{"compound": "missing O atom near the interface of amorphous HfO2 with amorphous SiO2, atomistic model 2", "system": "1.2 Å into the amorphous SiO2 from interface 1, total charge 0, reaction: Si-Si + HF → Si-F + H-Si", "method": "r2SCAN+rVV10", "remark": "one path at one site in one model; an end point may not be fully relaxed; may include a change elsewhere in the stack; not checked against measurements", "ΔE_TS vs. neutral site + HF(g) [eV]": 1.02}
{"compound": "monoclinic HfO2", "space_group": "P21/c, No. 14", "system": "N_O-V_O, 3-fold Hf-coordinated O site (mean distance 2.08 Å) and 3-fold Hf-coordinated O site (mean distance 2.08 Å), total magnetic moment 0 μB for q = +3 and 1 μB for q = +2, metastable configuration for q = +3", "method": "r²SCAN", "remark": "one charge is never the lowest (negative U); such energies were too low in their lab check", "vertical transition energy for radiative electron capture, initial charge state +3 [eV]": 0.59}